Task: estimate the r²SCAN result for an In atom (bonded to 5 O and 1 H; to 6 O without the defect; 2.21 Å from the defect) at an O vacancy holding one H (charge +1; as H on metal; the missing O was bonded to 3 In and 1 Zn; nearest metals In at 2.1 Å, In at 2.3 Å, In at 2.4 Å, Zn at 2.4 Å and Zn at 3.0 Å) in amorphous InGaZnO4 (remark: such values missed their lab check, which had only other elements; a learned potential made the glass).
Answer: quadrupole coupling C_Q of ¹¹⁵In 211 MHz and field-gradient asymmetry η 0.52